DFT results

monoclinic ordered Hg₀.₅Zn₀.₅Te [No. 8], p-type carriers
functional: r2SCAN with spin–orbit coupling
remark: The undoped crystal's own electrons and holes change the coefficient by 10 μV/K or more up to 10¹⁸ per cm³ at 600 K and up to 10¹⁹ at 900 K, and the second set's often at heavier doping and lower temperature too. Those values, of which some even have their sign reversed, hang on the gap, and on giving electrons and holes the same relaxation time. r2SCAN usually makes a gap too narrow. HSE06 gives these bands a gap of 0.72 eV
600 K Seebeck coefficient when doped to 1e+18 carriers per cubic centimeter: 288 uV/K
600 K Seebeck coefficient when doped to 1e+19 carriers per cubic centimeter: 327 uV/K
600 K Seebeck coefficient when doped to 1e+20 carriers per cubic centimeter: 162 uV/K
600 K Seebeck coefficient when doped to 1e+21 carriers per cubic centimeter: 54 uV/K

RbSrCl3 [Pnma], holes
functional: r2SCAN with spin–orbit coupling
remark: The holes are so heavy that they may hop rather than move in bands, which the calculation assumes
600 K Seebeck coefficient when doped to 1e+18 carriers per cubic centimeter: 859 uV/K
600 K Seebeck coefficient when doped to 1e+19 carriers per cubic centimeter: 661 uV/K
600 K Seebeck coefficient when doped to 1e+20 carriers per cubic centimeter: 463 uV/K
600 K Seebeck coefficient when doped to 1e+21 carriers per cubic centimeter: 271 uV/K